First-principles data

## BaMoF6 (R-3)
GGA-PBEsol results
formation energy: -3.01 eV per atom

## HfNbMo2S8 (P-6m2)
rev-vdW-DF2 results
formation energy: -1.15 eV per atom

## SbAs3Se2Te4 (Pm)
MACE-MPA-0+D3(BJ) (machine-learned potential) results
formation energy: -0.09 eV per atom

## Bi2Sb2Se3Te3 (P2/m)
r2SCAN+D3(BJ) results
formation energy: -0.25 eV per atom

## SrMn2Te3 (P-3m1)
PET-OMat-S (machine-learned potential) results
remark: not the ground state
formation energy: -0.57 eV per atom

## CsRbCd2Bi2 (P4mm)
mBEEF results
remark: doubtful: it includes the strain energy of another functional's geometry
formation energy: -0.38 eV per atom

## CuTeAsSe (R3m)
HSE results
formation energy: -0.05 eV per atom

## K2NiH4 (I4/mmm)
HSE results
remark: doubtful: it includes the strain energy of another functional's geometry
formation energy: -0.12 eV per atom

## Au7Cu (Fmmm)
MACE-MPA-0 (machine-learned potential) results
formation energy: 0.00 eV per atom

## TaIr6Ni2 (C2/m)
GGA-PBEsol results
formation energy: -0.22 eV per atom

## NaCuIn2Se2Te2 (C2)
GGA-PBEsol results
formation energy: -0.44 eV per atom

## C7H4F2Se (P21/m)
r2SCAN+D3(BJ)-ATM results
formation energy: -0.20 eV per atom